Computed values

According to LAK ΔSCF on r2SCAN geometries, an In atom (with a share of the trapped electrons; neighbours O at 2.17, 2.21, 2.25 and 2.27 Å; nearest metal Ga at 2.74 Å; 1.7 Å from the defect) at an O vacancy (charge 0; the missing O was bonded to 1 In, 1 Ga and 2 Zn; nearest metals In at 1.7 Å, Ga at 1.7 Å, Zn at 2.4 Å, Zn at 2.8 Å and In at 3.6 Å) in InGaZnO4 in the amorphous phase (remark: not checked against measurements; a learned potential made the glass) has an In 3d chemical shift in binding energy, referenced to the average of all In sites in the defect-free film of -0.09 eV.